We ran DFT (r2SCAN) on Rb2Al2Si3O10 [Fdd2] and found that its mean on site force constant (Rb) is 26 N/m, its mean on site force constant (Al) is 474 N/m, its mean on site force constant (Si) is 777 N/m and its mean on site force constant (O) is 352 N/m.

When gugiaite (Ca2BeSi2O7) is calculated with DFT (r2SCAN), the mean on site force constant (Ca) is 126 N/m, the mean on site force constant (Be) is 242 N/m, the mean on site force constant (Si) is 765 N/m and the mean on site force constant (O) is 314 N/m.

When Sr2La2O5 [#64] is calculated with DFT (r2SCAN), the mean on site force constant (Sr) is 115 N/m, the mean on site force constant (La) is 205 N/m and the mean on site force constant (O) is 103 N/m.

When CoGa3 [#136] is calculated with DFT (r2SCAN), the mean on site force constant (Co) is 203 N/m and the mean on site force constant (Ga) is 108 N/m.

When NiCrF6 [#148] is calculated with r2SCAN+U, the mean on site force constant (Ni) is 214 N/m, the mean on site force constant (Cr) is 579 N/m and the mean on site force constant (F) is 147 N/m.

When RbIO3 [R3m] is calculated with DFT (r2SCAN), the mean on site force constant (Rb) is 27 N/m, the mean on site force constant (I) is 643 N/m and the mean on site force constant (O) is 197 N/m.

We ran DFT (r2SCAN) on CuMnSbS4 [#74] and found that its mean on site force constant (Cu) is 62 N/m, its mean on site force constant (Mn) is 102 N/m, its mean on site force constant (Sb) is 147 N/m and its mean on site force constant (S) is 103 N/m.

We ran r2SCAN+rVV10 on SnHPO4 [P21/c] and found that its mean on site force constant (Sn) is 125 N/m, its mean on site force constant (H) is 190 N/m, its mean on site force constant (P) is 993 N/m and its mean on site force constant (O) is 356 N/m.

We ran DFT (r2SCAN) on Ba3TiIr2O9 [P63/mmc] and found that its mean on site force constant (Ba) is 93 N/m, its mean on site force constant (Ti) is 200 N/m, its mean on site force constant (Ir) is 586 N/m and its mean on site force constant (O) is 167 N/m.

We ran DFT (r2SCAN) on L10 TiGa [P4/mmm] and found that its mean on site force constant (Ti) is 155 N/m and its mean on site force constant (Ga) is 121 N/m.

We ran DFT (r2SCAN) on LaPtGe2 [Cmcm] and found that its mean on site force constant (La) is 88 N/m, its mean on site force constant (Pt) is 163 N/m and its mean on site force constant (Ge) is 126 N/m.

We ran DFT (r2SCAN) on Ca(NH2)2 [P21/c] and found that its mean on site force constant (Ca) is 124 N/m, its mean on site force constant (N) is 514 N/m and its mean on site force constant (H) is 249 N/m.